Simulation summary

harmonic transition-state theory on rev-vdW-DF2 gives the reaction Mo(EtCp)2* → Mo(cyclo[C(CHCH3)CHCHCHCH])(EtCp)* + H* on Mo(110) (remark: this method missed its lab check on barriers) a log10 of the rate constant of the forward reaction in s⁻¹ at 200 °C of 8.2, a log10 of the rate constant of the forward reaction in s⁻¹ at 300 °C of 9.1, a log10 of the rate constant of the forward reaction in s⁻¹ at 400 °C of 9.7 and a log10 of the site-normalized backward rate constant in s⁻¹ at unit coverages, 300 °C of 3.7.
harmonic transition-state theory on RPBE//rev-vdW-DF2 gives the reaction Ru(cymene)* → Ru* + cymene* on Ru(0001) (cymene: p-cymene) (remark: the saddle has no imaginary mode on a rigid slab) a log10 of the rate constant of the forward reaction in s⁻¹ at 200 °C of -6.3, a log10 of the rate constant of the forward reaction in s⁻¹ at 300 °C of -3.1, a log10 of the rate constant of the forward reaction in s⁻¹ at 400 °C of -0.9 and a log10 of the site-normalized backward rate constant in s⁻¹ at unit coverages, 300 °C of 3.6.
harmonic transition-state theory on optB88-vdW//rev-vdW-DF2 gives the bond scission of adsorbed CH2C(O)CCHCHC that gives CHC(O)CCHCHC* and H* on rhodium (211) (remark: the same calculation in rev-vdW-DF2 missed its lab check on barriers) a log10 of the rate constant of the forward reaction in s⁻¹ at 200 °C of 4.4, a log10 of the rate constant of the forward reaction in s⁻¹ at 300 °C of 6.0, a log10 of the rate constant of the forward reaction in s⁻¹ at 400 °C of 7.0 and a log10 of the site-normalized backward rate constant in s⁻¹ at unit coverages, 300 °C of 5.8.
harmonic transition-state theory on RPBE//rev-vdW-DF2 gives the reaction Ir(MeCp)(chd)* + O* → Ir(cyclo[C(CH2)CHCHCHCH])(chd)* + OH* on Ir(111) precovered with 7.4 O per nm² (1.61 nm² cell, chd: 1,3-cyclohexadiene) (remark: an adsorbed state may be short-lived; may be too fast, as any rise to the separated fragments isn't counted) a base-10 logarithm of the per-site forward rate constant in s⁻¹ at 200 °C and unit coverages of 5.5, a base-10 logarithm of the per-site forward rate constant in s⁻¹ at 300 °C and unit coverages of 6.9 and a base-10 logarithm of the per-site forward rate constant in s⁻¹ at 400 °C and unit coverages of 7.9.